Computed values

the reaction Rh(hfac)(CO)2* + O* → Rh(hfac)(CO)* + CO2* on Rh(100) (hfac: hexafluoroacetylacetonate) was studied in r2SCAN+rVV10//rev-vdW-DF2 (remark: this method puts whole depositions too far uphill), where its ΔEr (each adsorbed species calculated separately) equals 0.61 eV.
Within rev-vdW-DF2, the reaction PF3* → PF2* + F* on Si-terminated Mo5Si3(110) (remark: not checked against measurements) is found to have a ΔEr (each adsorbed species calculated separately) of -1.05 eV.
Within r2SCAN+rVV10//rev-vdW-DF2, the reaction Al(CH3CH(CH2)CH3)(dmap)* → Al(dmap)* + CH3CH(CH2)CH3* on Al/Cu-terminated η2-CuAl(001) (axes b < c < a) (dmap: 1-dimethylamino-2-propoxide) (remark: this method puts whole depositions too far uphill) is found to have a ΔEr (each adsorbed species calculated separately) of -0.09 eV.
Within rev-vdW-DF2, the reaction NH3* → NH2* + H* on Ir(111) precovered with 1.9 CH2CHCH2 per nm² (1.03 nm² cell) (remark: not checked against measurements) is found to have a ΔEr (each adsorbed species calculated separately) of 0.23 eV.
cyclo[CH(SiI)CHCHCHCH]* → (Cp)* + SiI* on the Ni/Si-terminated NiSi(010) surface (axes b < a < c) was studied in rev-vdW-DF2 (remark: not checked against measurements), where its ΔEr (each adsorbed species calculated separately) equals -0.27 eV.
Within r2SCAN+rVV10, the reaction B-N + HBr → B-Br + H-N of one molecule with one B-N bond in non-crystalline sp² BN (for one representative 1.46 Å B–N bond, attacked B coordinated by 3 N, leaving N by 3 B, at 121° and 129° to the breaking bond) (remark: this method missed its lab check on reaction energies; the glass is a bond-switching model; the molecule splits at another bond first; the attacked bond doesn't fully break) is found to have an energy of reaction from the separated gas molecule and glass, negative when energetically favored of 0.26 eV.
Within r2SCAN on r2SCAN+rVV10 geometries, the reaction Te-O + HF → Te-F + H-O of one molecule with one Te-O bond in amorphous TeO2 network (average of 3 typical bonds) (remark: the same calculation in r2SCAN+rVV10 missed its lab check on reaction energies; a learned potential made the glass; many such bonds gave no path; at some sites the attacked bond doesn't fully break) is found to have an energy of reaction from the separated gas molecule and glass, negative when energetically favored of 0.19 eV.
Within RPBE//rev-vdW-DF2, AlHCl* → AlCl* + H* on Al/Cu-terminated θ-CuAl2(101) (remark: this method puts whole depositions too far uphill) is found to have a ΔEr (each adsorbed species calculated separately) of -0.26 eV.
Within rev-vdW-DF2, the ALD surface step CH3OH* + O* → CH3O* + OH* on Mo(110) with 10.7 nm⁻² of preadsorbed O (periodic surface cell of 1.12 square nanometres) (remark: not checked against measurements; the layer rearranges into a lower form than its reference; the layer has a lower arrangement that the search missed) is found to have a ΔEr (each adsorbed species calculated separately) of -0.77 eV.
the splitting of H2* into 2 H* on Si-terminated TaSi2(10-12) with Si precoverage of 11.8 per nm² (periodic surface cell of 1.53 square nanometres) was studied in r2SCAN+rVV10//rev-vdW-DF2 (remark: not checked against measurements), where its ΔEr (each adsorbed species calculated separately) equals -1.33 eV.
Within PBE0-D3(BJ) on r2SCAN+rVV10 geometries, the reaction Ga-O + HCl → Ga-Cl + H-O of one molecule with one Ga-O bond in amorphous InGaZnO4 network (representative Ga–O bond of 1.92 Å, attacked Ga 5-coordinated by O, leaving O bonded to 1 Ga, 2 Zn and 1 In at 102°, 105° and 109° to the bond) (remark: the same calculation in r2SCAN+rVV10 missed its lab check on reaction energies; a learned potential made the glass; other bonds change too; the search is unsure in glasses with a metal; the molecule falls apart with no barrier; the attacked bond doesn't fully break; includes a lasting rearrangement of the glass) is found to have an energy of reaction from the separated gas molecule and glass, negative when energetically favored of 1.05 eV.
The etch step (*Si)2(*SiF)SiF + F2(g) → (*Si)(*SiF)SiF2 + *SiF (F2 breaking the Si-Si back bond; biaxially strained by -2%) on Si(100)(2×1) with two F atoms per dimer (one on each Si) (lateral cell size: 1.14 nm²) was studied in rev-vdW-DF2//r2SCAN+rVV10 (remark: not checked against measurements), where its ΔE (separated reactants → product) equals -6.68 eV.